Calculations on a two-dimensional crystal of tantalum disulfide (TaS2) with PBE+D3(BJ) yield a near-Fermi-level density of states (DOS, window half-width ≈ 0.2 eV) of 0.744 states/eV per atom.